DFT results

Ca2NiAsN (space group No. 123) by DFT-r2SCAN => number of 2p electrons per nitrogen atom in filled states 4.5, N 2p-band center vs. E_F (occupied states) -4.11 eV
Zr2Ru5GaB2 (space group No. 127) by DFT-r2SCAN => number of 4d electrons per zirconium atom in filled states 2.8, Zr 4d-band center vs. E_F (occupied states) -2.66 eV, number of 4d electrons per ruthenium atom in filled states 7.3, Ru 4d-band center vs. E_F (occupied states) -2.50 eV, number of 4s electrons per gallium atom in filled states 1.1, Ga 4s-band center vs. E_F (occupied states) -7.09 eV
Ca2Ni3Ge2 (space group No. 51) by DFT-r2SCAN => number of 3d electrons per nickel atom in filled states 9.0, Ni 3d-band center vs. E_F (occupied states) -1.89 eV, number of 4s electrons per germanium atom in filled states 1.6, Ge 4s-band center vs. E_F (occupied states) -9.07 eV, number of 4p electrons per germanium atom in filled states 3.6, Ge 4p-band center vs. E_F (occupied states) -3.06 eV
TiP2O7 (space group P21/c) by DFT-r2SCAN => number of 3d electrons per titanium atom in filled states 1.9, occupied Ti 3d band center relative to the valence band maximum -3.84 eV, number of 3p electrons per phosphorus atom in filled states 1.0, occupied P 3p band center relative to the valence band maximum -5.31 eV, number of 2p electrons per oxygen atom in filled states 5.0, occupied O 2p band center relative to the valence band maximum -2.90 eV
Ni3TeO8 (space group No. 3) by r²SCAN+U => number of 3d electrons per nickel atom in filled states 8.0, Ni 3d-band center vs. E_F (occupied states) -3.54 eV, number of 5s electrons per tellurium atom in filled states 0.7, Te 5s-band center vs. E_F (occupied states) -10.18 eV, number of 5p electrons per tellurium atom in filled states 1.2, Te 5p-band center vs. E_F (occupied states) -6.06 eV
La5Al4Br4 (space group No. 140) by r²SCAN+rVV10 => number of 4p electrons per bromine atom in filled states 5.2, Br 4p-band center vs. E_F (occupied states) -5.79 eV
Na3TaSeS3 (space group No. 160) by r²SCAN+rVV10 => number of 5d electrons per tantalum atom in filled states 3.7, number of 4p electrons per selenium atom in filled states 4.8, occupied Se 4p band center relative to the valence band maximum -0.80 eV, number of 3p electrons per sulfur atom in filled states 4.8, occupied S 3p band center relative to the valence band maximum -1.30 eV
LaMgCuSi2 (space group No. 119) by DFT-r2SCAN => number of 5d electrons per lanthanum atom in filled states 2.4, La 5d-band center vs. E_F (occupied states) -2.89 eV, number of 4f electrons per lanthanum atom in filled states 0.2, La 4f-band center vs. E_F (occupied states) -1.87 eV, number of 3d electrons per copper atom in filled states 9.7, Cu 3d-band center vs. E_F (occupied states) -3.56 eV
La2MnGa10 (space group I4/mmm) by DFT-r2SCAN => number of 5d electrons per lanthanum atom in filled states 2.1, La 5d-band center vs. E_F (occupied states) -2.83 eV, number of 4f electrons per lanthanum atom in filled states 0.2, La 4f-band center vs. E_F (occupied states) -1.42 eV, number of 3d electrons per manganese atom in filled states 5.7, Mn 3d-band center vs. E_F (occupied states) -2.58 eV
Pt15Zn4Sb (space group No. 123) by DFT-r2SCAN => number of 5p electrons per antimony atom in filled states 3.0, Sb 5p-band center vs. E_F (occupied states) -5.87 eV
Ba2Ti6O11N2 (space group No. 8) by DFT-r2SCAN => number of 2p electrons per nitrogen atom in filled states 4.1, occupied N 2p band center relative to the valence band maximum -1.79 eV
RbSmSe2 (space group No. 166) by r²SCAN+rVV10 => number of 4p electrons per rubidium atom in filled states 6.0, occupied Rb 4p band center relative to the valence band maximum -10.38 eV, number of 5d electrons per samarium atom in filled states 1.8, number of 4p electrons per selenium atom in filled states 4.9, occupied Se 4p band center relative to the valence band maximum -1.42 eV
C12H14ClN5O4 (space group No. 2) by r²SCAN+rVV10 => number of 2p electrons per carbon atom in filled states 2.4, occupied C 2p band center relative to the valence band maximum -6.11 eV, number of 1s electrons per hydrogen atom in filled states 0.6, occupied H 1s band center relative to the valence band maximum -6.13 eV, number of 2p electrons per oxygen atom in filled states 4.3, occupied O 2p band center relative to the valence band maximum -4.87 eV
La8Ag2Au (space group No. 12) by DFT-r2SCAN => number of 5d electrons per lanthanum atom in filled states 2.3, La 5d-band center vs. E_F (occupied states) -1.15 eV, number of 4f electrons per lanthanum atom in filled states 0.1, La 4f-band center vs. E_F (occupied states) -1.02 eV, number of 4d electrons per silver atom in filled states 9.7, Ag 4d-band center vs. E_F (occupied states) -5.20 eV
RbKIn2Cl8 (space group No. 82) by r²SCAN+rVV10 => number of 4p electrons per rubidium atom in filled states 6.0, occupied Rb 4p band center relative to the valence band maximum -7.96 eV, number of 3p electrons per potassium atom in filled states 6.0, occupied K 3p band center relative to the valence band maximum -10.94 eV, number of 5s electrons per indium atom in filled states 0.8, occupied In 5s band center relative to the valence band maximum -5.83 eV
ZnGa2Sn (space group No. 63) by DFT-r2SCAN => number of 3d electrons per zinc atom in filled states 9.9, Zn 3d-band center vs. E_F (occupied states) -7.75 eV, number of 4s electrons per gallium atom in filled states 1.4, Ga 4s-band center vs. E_F (occupied states) -5.76 eV, number of 4p electrons per gallium atom in filled states 2.2, Ga 4p-band center vs. E_F (occupied states) -3.93 eV
ZrCu7In5 (space group Imm2) by DFT-r2SCAN => number of 5p electrons per indium atom in filled states 2.4, In 5p-band center vs. E_F (occupied states) -3.64 eV
Na2PbV2O7 (space group R32) by DFT-r2SCAN => number of 2p electrons per oxygen atom in filled states 4.9, occupied O 2p band center relative to the valence band maximum -2.30 eV
ZnVSiO5 (space group No. 2) by r²SCAN+U => number of 3d electrons per zinc atom in filled states 9.9, occupied Zn 3d band center relative to the valence band maximum -5.38 eV, number of 3d electrons per vanadium atom in filled states 2.9, occupied V 3d band center relative to the valence band maximum -3.45 eV, number of 3p electrons per silicon atom in filled states 0.9, occupied Si 3p band center relative to the valence band maximum -5.46 eV
LiSb3O4Br2 (space group Amm2) by DFT-r2SCAN => number of 5s electrons per antimony atom in filled states 1.7, occupied Sb 5s band center relative to the valence band maximum -6.91 eV, number of 5p electrons per antimony atom in filled states 1.5, occupied Sb 5p band center relative to the valence band maximum -4.39 eV, number of 2p electrons per oxygen atom in filled states 5.0, occupied O 2p band center relative to the valence band maximum -4.16 eV
Sr2Pd4CuGa3 (space group No. 115) by DFT-r2SCAN => number of 4d electrons per palladium atom in filled states 9.4, Pd 4d-band center vs. E_F (occupied states) -3.35 eV, number of 3d electrons per copper atom in filled states 9.8, Cu 3d-band center vs. E_F (occupied states) -2.46 eV, number of 4s electrons per gallium atom in filled states 1.4, Ga 4s-band center vs. E_F (occupied states) -6.53 eV
K5MnCl8 (space group No. 65) by r²SCAN+U+rVV10 => number of 3p electrons per potassium atom in filled states 6.0, occupied K 3p band center relative to the valence band maximum -11.55 eV, number of 3d electrons per manganese atom in filled states 5.0, occupied Mn 3d band center relative to the valence band maximum -3.65 eV, number of 3p electrons per chlorine atom in filled states 5.7, occupied Cl 3p band center relative to the valence band maximum -1.43 eV
Ca2Sc2Ge2O (space group No. 139) by DFT-r2SCAN => number of 2p electrons per oxygen atom in filled states 5.0, O 2p-band center vs. E_F (occupied states) -6.13 eV
ScTiPt2 (space group No. 51) by DFT-r2SCAN => number of 3d electrons per scandium atom in filled states 1.8, Sc 3d-band center vs. E_F (occupied states) -2.62 eV, number of 3d electrons per titanium atom in filled states 2.8, Ti 3d-band center vs. E_F (occupied states) -2.45 eV, number of 5d electrons per platinum atom in filled states 8.9, Pt 5d-band center vs. E_F (occupied states) -4.03 eV